First-principles data

According to spin-polarized r2SCAN+rVV10 on geometries relaxed without spin, a shorted capacitor of wurtzite AlN (0001) between SrO-ended SrIrO3(001) electrodes (8 cation planes thick, cubic perovskite SrIrO3 strained to fit the film, abrupt single-domain model) (remark: the same calculation in HSE06 missed its lab check; an electrode reconstructed; carriers spilled into the film in r2SCAN+rVV10, so barriers and fields reflect a pinned band edge, not the interface) has a Φn (P pointing away from the interface) of 4.97 eV, an n-type Schottky barrier with polarisation pointing towards the interface of 1.94 eV, a hole barrier height for polarization directed away from the interface of -0.14 eV and a hole injection barrier at the electrode to which the polarization points of 2.89 eV.

According to RPBE on r2SCAN+rVV10 geometries, (001)-oriented polar orthorhombic ZrO2 (space group Pca2_1) between short-circuited (110)-oriented vanadium electrodes (8-cation-plane slab, vanadium in the bcc structure strained in plane to fit the ferroelectric, abrupt interfaces, no domain walls, polarization taken relative to the cubic CaF2-type phase) (remark: the same calculation in HSE06 missed its lab check; a band edge is near the Fermi level in r2SCAN+rVV10, so carriers may spill into the film) has a Φn (P pointing away from the interface) of 0.76 eV, an n-type Schottky barrier with polarisation pointing towards the interface of 0.21 eV, a hole barrier height for polarization directed away from the interface of 3.19 eV and a hole injection barrier at the electrode to which the polarization points of 3.74 eV.

At the TASK on r2SCAN+rVV10 geometries level, a tetragonal BaTiO3(001) film (space group P4mm) between two short-circuited SrO-terminated SrRuO3(001) electrodes (17 cation planes thick, ending in TiO2, cubic perovskite SrRuO3 strained to fit the film, abrupt single-domain model, with Zr in place of all the outermost cations at its top interface, polarized toward the top interface) (remark: the same calculation in HSE06 missed its lab check) shows a Φn (P pointing away from the interface) of 1.45 eV, an n-type Schottky barrier with polarisation pointing towards the interface of 0.83 eV, a hole barrier height for polarization directed away from the interface of 1.16 eV and a hole injection barrier at the electrode to which the polarization points of 1.78 eV.

At the LDA on r2SCAN+rVV10 geometries level, a short-circuited RuAl(110)/Hf0.5Zr0.5O2(001)/RuAl(110) capacitor with a ferroelectric Pca2_1 film (tFE = 6 cation layers, ordered alloy, RuAl (CsCl type) strained to match the FE, single domain, abrupt electrode/FE interfaces, P = 0 for cubic fluorite) (remark: the same calculation in HSE06 missed its lab check; the film is so thin that its interfaces distort its middle) shows a Φn (P pointing away from the interface) of 1.32 eV, an n-type Schottky barrier with polarisation pointing towards the interface of 1.23 eV, a hole barrier height for polarization directed away from the interface of 2.66 eV and a hole injection barrier at the electrode to which the polarization points of 2.76 eV.